{"formula": "L12 Pt3In", "case": "Zn substitutional on Pt (Zn_Pt), site fraction 1/24", "xc": "SevenNet-l3i5 (machine-learned potential)", "substitution energy [eV]": -0.6}
{"formula": "Ti3GaO", "sg": "Cmcm", "case": "Mo substitutional on Ti (Mo_Ti) (site 2 of 2), site fraction 1/18", "xc": "r²SCAN", "substitution energy [eV]": 1.5}
{"formula": "La3GeSe2", "sg": "C2/m", "case": "Si substitutional on Ge (Si_Ge), site fraction 1/5", "xc": "GGA-PBEsol", "substitution energy [eV]": 0.4}
{"formula": "ZrIBr2", "sg": "Cmcm", "case": "Se substitutional on Br (Se_Br), site fraction 1/16", "xc": "PET-OMAD-S (machine-learned potential)", "remark": "doubtful: it includes the strain energy of another functional's geometry", "substitution energy [eV]": 0.5}
{"formula": "LiNbO2", "sg": "P63/mmc", "case": "Mg substituting for Nb, 1 in 8", "xc": "LDA", "remark": "doubtful: it includes the strain energy of another functional's geometry", "substitution energy [eV]": 2.0}
{"formula": "SrPt4P6", "sg": "C2/c", "case": "Si substitutional on P (Si_P) (site 3 of 3), site fraction 1/24", "xc": "WC", "remark": "doubtful: it includes the strain energy of another functional's geometry", "substitution energy [eV]": 0.9}
{"formula": "LaSb5O12", "sg": "R-3m", "case": "Sc substituting for La, 1 in 4", "xc": "PET-OMat-S (machine-learned potential)", "substitution energy [eV]": 2.5}
{"formula": "Ti2CoPd", "sg": "P4/mmm", "case": "Ta substitutional on Ti (Ta_Ti), site fraction 1/16", "xc": "SevenNet-l3i5 (machine-learned potential)", "substitution energy [eV]": 0.4}
{"formula": "SrIr2B2", "sg": "Fddd", "case": "Al substituting for B, 1 in 12", "xc": "GGA-PBEsol", "substitution energy [eV]": 0.8}
{"formula": "L12 Ni3Ge", "case": "Co substitutional on Ge (Co_Ge), site fraction 1/8", "xc": "HSE", "remark": "doubtful", "substitution energy [eV]": -1.0}
{"formula": "ScCuZrSe4", "sg": "Imma", "case": "Hf substitutional on Sc (Hf_Sc), site fraction 1/4", "xc": "WC", "remark": "doubtful: it includes the strain energy of another functional's geometry", "substitution energy [eV]": 0.8}
{"formula": "Mg6Sn5Bi", "sg": "C2/m", "case": "Sb substitutional on Sn (Sb_Sn) (site 3 of 3), site fraction 1/10", "xc": "LDA", "remark": "doubtful: it includes the strain energy of another functional's geometry", "substitution energy [eV]": 0.1}
{"formula": "Sr2ZnO3", "sg": "Immm", "case": "P substitutional on O (P_O) (next to 1 Zn), site fraction 1/15", "xc": "GGA-PBEsol", "substitution energy [eV]": 5.4}
{"formula": "YScN2", "sg": "Cmmm", "case": "O substitutional on N (O_N) (site 4 of 4), site fraction 1/24", "xc": "r²SCAN", "substitution energy [eV]": -3.3}
{"formula": "Ca4Ag3Ge", "sg": "R-3m", "case": "Bi substituting for Ge, 1 in 4", "xc": "r²SCAN+SOC", "substitution energy [eV]": -0.4}
{"formula": "Bi6TeO12", "sg": "R-3", "case": "S substitutional on O (S_O) (next to 1 Te), site fraction 1/24", "xc": "r²SCAN+D3(BJ)-ATM", "substitution energy [eV]": 2.5}
{"formula": "ordered In0.75Ga0.25As0.75Sb0.25", "sg": "R3m", "case": "Fe substitutional on Ga (Fe_Ga), site fraction 1/4", "xc": "r²SCAN+rVV10", "substitution energy [eV]": 1.7}
{"formula": "TaNi4Cu", "sg": "F-43m", "case": "Pd substituting for Ni, 1 in 16", "xc": "MS-PBEl", "remark": "doubtful: it includes the strain energy of another functional's geometry", "substitution energy [eV]": 0.4}
{"formula": "Nb5Cu4Si4", "sg": "I4/m", "case": "Ge substitutional on Si (Ge_Si), site fraction 1/12", "xc": "GGA-PBEsol", "remark": "doubtful: the cell isn't fully relaxed", "substitution energy [eV]": 0.5}
{"formula": "Zr2IrNi3Si4", "sg": "P-4m2", "case": "Hf substitutional on Zr (Hf_Zr), site fraction 1/8", "xc": "PET-OMAD-S (machine-learned potential)", "substitution energy [eV]": 0.4}
{"formula": "Mg2TiIr5B2", "sg": "P4/mbm", "case": "Nb substitutional on Ti (Nb_Ti), site fraction 1/4", "xc": "r²SCAN+SOC", "remark": "doubtful: it includes the strain energy of another functional's geometry", "substitution energy [eV]": 1.0}
{"formula": "Ba4Ag2Ga", "sg": "R-3m", "case": "Pt substituting for Ag, 1 in 8", "xc": "GGA-PBEsol", "substitution energy [eV]": -1.0}
{"formula": "ruthenium tetracarbonyl (RuC4O4)", "sg": "Ibam", "case": "P substitutional on O (P_O) (site 1 of 2), site fraction 1/16", "xc": "r²SCAN+rVV10", "substitution energy [eV]": 5.1}
{"formula": "YVO4", "sg": "I41/amd", "case": "K substituting for Y, 1 in 6", "xc": "GGA-PBEsol", "substitution energy [eV]": 10.7}